Computed values

[r2SCAN] Ti2Pd2Au3 (space group C2/m): formation energy = -0.53 eV/atom
[r2SCAN] CaAgSn2 (space group I4/mmm): formation energy = -0.35 eV/atom